DFT results

Fe9O10 in P-1, no. 2 by r²SCAN+U -> volume per atom 10.4 Å³ per atom